Simulation summary

Y3PtN (Cmcm)
functional: DFT-r2SCAN
ρ × λ (worst axis): 61.9 ×10⁻¹⁶ Ω m²
spin polarization of the current: 19 %

Y2PtAu (P21/m)
functional: DFT-r2SCAN
4d orbital population per Y atom (occupied states): 2.0
occupied Y 4d band centre relative to EF: -2.55 eV
5d orbital population per Pt atom (occupied states): 9.0
occupied Pt 5d band centre relative to EF: -3.33 eV
5d orbital population per Au atom (occupied states): 9.6
occupied Au 5d band centre relative to EF: -5.32 eV

ZnSc4Se3 (Cmmm)
functional: DFT-r2SCAN
perceptual lightness L*: 69
redness (a*): 3
CIELAB b*: 6
C*ab: 7

YCuSnTe3 (Pnma)
functional: r²SCAN+rVV10 shifted to the HSE06 gap
refractive index along the a axis at 589 nm: 5.05
b-axis refractive index at 589 nm: 5.20
index of refraction along c at a wavelength of 589 nm: 5.11

Tb5Dy3N8 (R-3m)
functional: r²SCAN shifted to the HSE06 gap
remark: 4f levels left out
calculated E_onset − Eg: 0.27 eV
lowest photon energy with direct absorption coefficient α_dir ≥ 10 μm⁻¹: 1.22 eV
direct contribution to the absorption coefficient at 589 nm: 22 per μm
ideal solar cell efficiency for a 0.5 μm thick absorber with direct absorption only: 21.7 %

CaAgAl4 (C2/m)
functional: DFT-r2SCAN
ε2^inter(0.5 eV): 94
ε2^inter(0.75 eV): 80
ε2^inter(1 eV): 59
ε2^inter(1.25 eV): 40
ε2^inter(1.5 eV): 37
ε2^inter(2 eV): 30

C2H2CuN3 (P-1)
functional: r²SCAN+SOC
spin splitting of the valence band: 0.00 meV
coefficient α of the SOC-induced valence-band spin splitting: 0.00 eV Å
spin splitting ΔCB: 0.00 meV
spin-splitting parameter α of the conduction band: 0.00 eV Å

Mg3AgZn2 (P4/mmm)
functional: DFT-r2SCAN
Drude plasma energy ħΩ_p: 7.60 eV
Fermi velocity vF (rms): 12.2 ×10⁵ m/s
λ × ρ0: 10.8 ×10⁻¹⁶ Ω m²
smallest intraband plasma frequency: 7.31 eV
ωp,max: 7.75 eV
ρλ along the most favorable axis: 10.4 ×10⁻¹⁶ Ω m²

Ca2IrGa6 (C2/m)
functional: DFT-r2SCAN
spectral width of the indefinite-permittivity range: 0.00 eV
interband ε2 averaged over 800–2500 nm: 36

CsLiS (P4/nmm)
functional: r²SCAN+SOC
r2SCAN band gap with spin-orbit coupling: 2.81 eV

BiAuOS (P2_1)
functional: DFT-r2SCAN
B0: 23 GPa

CoCr2Ti3(PO4)6 (P1)
functional: r²SCAN+U
avg. Bader charge (Co): 1.53 e
avg. Bader charge (Cr): 1.60 e
avg. Bader charge (Ti): 2.48 e
avg. Bader charge (P): 3.90 e
avg. Bader charge (O): -1.48 e